Computed values

Compound & Space group & Case & Functional & Magnetic moment per atom [μB per atom] \\
\hline
RuCoGeSi & P21 & (100) facet, 9.2 Å film & LDA & 0.00 \\